Calculated properties

Pt3 S2 Se3 Te1 in P3m1 by HSE06+D3(BJ) (remark: doubtful) → near-Fermi-level density of states (DOS, window half-width ≈ 0.4 eV) 0.110 states/eV per atom
L21 ScPd2Ga by OFR2 → near-Fermi-level density of states (DOS, window half-width ≈ 0.4 eV) 0.504 states/eV per atom
As1 P1 Si2 Ta1 V1 in P4mm by GGA-PBEsol → near-Fermi-level density of states (DOS, window half-width ≈ 0.4 eV) 0.270 states/eV per atom, enthalpy of mixing ΔH_mix from the P4mm end members TaVSi2As2 and TaVSi2P2 28.31 meV per atom
Cu1 Si1 Y1 in P4/nmm by vdW-DF-cx → near-Fermi-level density of states (DOS, window half-width ≈ 0.4 eV) 0.396 states/eV per atom
TaSnS3Se in P3m1 by rev-vdW-DF2 → near-Fermi-level density of states (DOS, window half-width ≈ 0.4 eV) 0.306 states/eV per atom
Mg3 O1 Si1 in Imma by GGA-PBEsol → near-Fermi-level density of states (DOS, window half-width ≈ 0.4 eV) 0.114 states/eV per atom
Fe1 Ga1 Nb1 Ni1 in F-43m by GGA-PBEsol → near-Fermi-level density of states (DOS, window half-width ≈ 0.4 eV) 0.709 states/eV per atom, spin polarization P close to the Fermi level 1.34 %, highest spin moment of any atom 1.109 μB
Ca3 Pd1 Pt2 Sr1 in R3m by SOGGA11 → near-Fermi-level density of states (DOS, window half-width ≈ 0.4 eV) 0.355 states/eV per atom, enthalpy of mixing ΔH_mix from the R-3m end members Ca4Pt2Pd and Sr4Pt2Pd 0.181 meV per atom
B2 Ce1 Co3 in P6/mmm, neutral cerium vacancy defect, 36-atom cell by HSE → near-Fermi-level density of states (DOS, window half-width ≈ 0.4 eV) 0.343 states/eV per atom
Al2 Bi1 Pd9 in P4/mmm, neutral aluminum vacancy defect, 48-atom cell by r2SCAN+D3(BJ)-ATM+SOC → near-Fermi-level density of states (DOS, window half-width ≈ 0.4 eV) 0.581 states/eV per atom
In2 Mn1 S2 Se2 in Cm by DFT-LDA → near-Fermi-level density of states (DOS, window half-width ≈ 0.4 eV) 0.172 states/eV per atom, highest spin moment of any atom 4.261 μB
Fe2 N1 Ni1 Pt1 in P4/mmm, substitutional cobalt on the iron site, 1 in 12 by GGA-PBEsol → near-Fermi-level density of states (DOS, window half-width ≈ 0.4 eV) 0.862 states/eV per atom, spin polarization P close to the Fermi level -52.22 %, total spin moment per cell 35.25 μB, highest spin moment of any atom 2.467 μB
Zr3Ni4Si4 in Immm, Hf substituting for Zr (12-fold site), 1 in 9 by HSE03 → near-Fermi-level density of states (DOS, window half-width ≈ 0.4 eV) 0.294 states/eV per atom
MgPd2Zn in I4/mmm, neutral Mg vacancy, 32-atom cell by GGA-PBEsol → near-Fermi-level density of states (DOS, window half-width ≈ 0.4 eV) 0.242 states/eV per atom
TiMoAlN in P63mc, W substituting for Mo, 1 in 8 by optB88-vdW → near-Fermi-level density of states (DOS, window half-width ≈ 0.4 eV) 0.596 states/eV per atom
Mg2Sc2Ag3Zn in P-4m2, neutral Ag-on-Mg antisite, 32-atom cell by r²SCAN → near-Fermi-level density of states (DOS, window half-width ≈ 0.4 eV) 0.559 states/eV per atom
Ti3B4 in Immm, Fe substituting for Ti (12-fold site), 16.7% Fe by r2SCAN+rVV10 → near-Fermi-level density of states (DOS, window half-width ≈ 0.4 eV) 0.384 states/eV per atom, spin polarization P close to the Fermi level 5.59 %, total spin moment per cell 2.884 μB, highest spin moment of any atom 2.829 μB
Mo2 Se8 Ta1 W1 in Cm by rVV10 → near-Fermi-level density of states (DOS, window half-width ≈ 0.4 eV) 0.351 states/eV per atom
Al2 Co3 Hf1 in P-3m1, substitutional gallium on the cobalt site (next to 4 Al and 4 Hf), 1 in 18 by r²SCAN → near-Fermi-level density of states (DOS, window half-width ≈ 0.4 eV) 0.415 states/eV per atom, spin polarization P close to the Fermi level 19.25 %, total spin moment per cell 9.326 μB, highest spin moment of any atom 0.988 μB
ordered Sn0.5Ge0.25Si0.25 in P-6m2, substitutional indium on the silicon site, 1 in 8 by BEEF-vdW → near-Fermi-level density of states (DOS, window half-width ≈ 0.4 eV) 0.123 states/eV per atom
ordered BaSr0.25Ca0.75Bi in I-42m by GGA-PBEsol → near-Fermi-level density of states (DOS, window half-width ≈ 0.4 eV) 1.184 states/eV per atom, modulus of rigidity (Hill average) 9.36 GPa, Hill-averaged Young's modulus 25.11 GPa, largest normal-mode wavenumber at the simulation cell's Brillouin-zone center 179.5 cm^-1, enthalpy of mixing ΔH_mix from the P4/nmm end members BaCaBi and BaSrBi 6.629 meV per atom, Poisson's ratio from the Hill-averaged bulk and shear moduli 0.341
Fe1 Ir1 O4 in I41md, substitutional manganese on the iron site, 1 in 4 by MGGAC (remark: doubtful) → near-Fermi-level density of states (DOS, window half-width ≈ 0.4 eV) 0.288 states/eV per atom, spin polarization P close to the Fermi level 10.94 %, total spin moment per cell 1.623 μB, highest spin moment of any atom 4.025 μB
Ta1 V1 W4 in P4/mmm, neutral antisite tantalum on the vanadium sublattice, 24-atom cell by AM05 → near-Fermi-level density of states (DOS, window half-width ≈ 0.4 eV) 0.471 states/eV per atom
C14 Laves phase Na2Ba in P63/mmc, substitutional tungsten on the sodium site (site 1 of 2), 1 in 24 by r2SCAN+SOC → near-Fermi-level density of states (DOS, window half-width ≈ 0.4 eV) 0.900 states/eV per atom
In2 Rh1 in P4/mmm, substitutional ruthenium on the rhodium site, 1 in 8 by GGA-PBEsol → near-Fermi-level density of states (DOS, window half-width ≈ 0.4 eV) 0.481 states/eV per atom
Nb6MnAl in Pm-3, Co substituting for Mn, 1 in 4 by r²SCAN → near-Fermi-level density of states (DOS, window half-width ≈ 0.4 eV) 0.730 states/eV per atom
Ca1 Ir1 Sr2 in Pnma by DFT-LDA → near-Fermi-level density of states (DOS, window half-width ≈ 0.4 eV) 0.515 states/eV per atom
Ag5 Mg1 Sr1 in I-4m2, neutral strontium self-interstitial, 28-atom cell by r²SCAN → near-Fermi-level density of states (DOS, window half-width ≈ 0.4 eV) 0.320 states/eV per atom
Ag1 Al4 Ca2 Ga3 in P-4m2 by HISS → near-Fermi-level density of states (DOS, window half-width ≈ 0.4 eV) 0.212 states/eV per atom
Ge1 Pb1 Si5 Sn1 in Cm, neutral tin vacancy defect, 32-atom cell by TPSS → near-Fermi-level density of states (DOS, window half-width ≈ 0.4 eV) 0.256 states/eV per atom
LuPd2Si2 in I4/mmm, neutral Pd interstitial, 25-atom cell by r²SCAN → near-Fermi-level density of states (DOS, window half-width ≈ 0.4 eV) 0.416 states/eV per atom
Fe1 Ni7 in P-6m2, substitutional silver on the nickel site (site 1 of 4), 14.3% Ag by DFT-LDA → near-Fermi-level density of states (DOS, window half-width ≈ 0.4 eV) 1.406 states/eV per atom, spin polarization P close to the Fermi level -59.22 %, total spin moment per cell 6.091 μB, highest spin moment of any atom 2.369 μB